{"compound": "SnTa3S6", "space_group": "P63/mcm", "method": "PBEsol+SOC", "Tc (μ* = 0.10) [K]": 0.00, "Tc (μ* = 0.16) [K]": 0.00}
{"compound": "Na3AlAs2", "space_group": "Ibam, no. 72", "method": "r²SCAN+SOC", "thermopower of the undoped material at 900 K assuming DOS-proportional scattering [μV K⁻¹]": -778}
{"compound": "Nb3S5", "space_group": "P1", "system": "holes", "method": "r²SCAN+SOC", "remark": "The undoped crystal's own electrons and holes change the coefficient by 10 μV/K or more up to 10²⁰ per cm³ at 300 K, up to 10²⁰ at 600 K and up to 10²⁰ at 900 K, and the second set's often at heavier doping and lower temperature too. Those values hang on the overlap, and on giving electrons and holes the same relaxation time. r2SCAN can close a real gap. HSE06 gives these bands no gap", "Seebeck coefficient at 300 K and a carrier concentration of 1e+18 cm⁻³ [μV K⁻¹]": 30, "Seebeck coefficient at 300 K and a carrier concentration of 1e+19 cm⁻³ [μV K⁻¹]": 33, "Seebeck coefficient at 300 K and a carrier concentration of 1e+20 cm⁻³ [μV K⁻¹]": 57, "Seebeck coefficient at 300 K and a carrier concentration of 1e+21 cm⁻³ [μV K⁻¹]": 23}
{"compound": "cinnabar-type HgSe", "space_group": "P3221, no. 154", "system": "mobile holes (h⁺)", "method": "r²SCAN+SOC", "remark": "The undoped crystal's own electrons and holes change the coefficient by 10 μV/K or more up to 10¹⁸ per cm³ at 900 K, and the second set's often at heavier doping and lower temperature too. Those values hang on the gap, and on giving electrons and holes the same relaxation time. r2SCAN usually makes a gap too narrow. HSE06 gives these bands a gap of 1.40 eV", "Seebeck coefficient at 600 K and a carrier concentration of 1e+18 cm⁻³ [μV K⁻¹]": 703, "Seebeck coefficient at 600 K and a carrier concentration of 1e+19 cm⁻³ [μV K⁻¹]": 505, "Seebeck coefficient at 600 K and a carrier concentration of 1e+20 cm⁻³ [μV K⁻¹]": 307, "Seebeck coefficient at 600 K and a carrier concentration of 1e+21 cm⁻³ [μV K⁻¹]": 125}
{"compound": "Ag2CdO4", "space_group": "I41/a, no. 88", "method": "r²SCAN+SOC", "remark": "The undoped crystal's own electrons and holes change the coefficient by 10 μV/K or more up to 10¹⁹ per cm³ at 900 K, and the second set's often at heavier doping and lower temperature too. Those values, of which some even have their sign reversed, hang on the gap, and on giving electrons and holes the same relaxation time. r2SCAN usually makes a gap too narrow. HSE06 gives these bands a gap of 2.15 eV; The holes are so heavy that they may hop rather than move in bands, which the calculation assumes", "600 K thermoelectric power (TEP) without doping [μV K⁻¹]": -514, "900 K thermoelectric power (TEP) without doping [μV K⁻¹]": -380}
{"compound": "KNiPS4", "space_group": "P42/mnm, no. 136", "system": "at T = 300 K", "method": "r²SCAN+rVV10", "phonon frequency below which 50% of the heat is carried for a grain size of 100 nm [cm-1]": 67, "phonon frequency below which 90% of the heat is carried for a grain size of 100 nm [cm-1]": 233}
{"compound": "Bi2GeTe4", "space_group": "R-3m, no. 166", "method": "r²SCAN+rVV10", "percentage change in lattice constant a for a volume change of 1%": 0.20, "percent expansion of the c axis for 1% volume expansion": 0.60}
{"compound": "AgCuAl2Se4", "space_group": "I-42m, no. 121", "method": "DFT-r2SCAN", "average on-site force constant of Ag [N/m]": 58, "average on-site force constant of Cu [N/m]": 59, "average on-site force constant of Al [N/m]": 156, "average on-site force constant of Se [N/m]": 140}